| Crystal | Space group | System | Theory | Computed E_gap [eV] |
|---|---|---|---|---|
| trigonal ordered Hf₀.₂Zr₀.₈Se₂ | P-3m1, No. 164 | [11-20] axis strained uniaxially by +3% | HSE06 | 1.0 |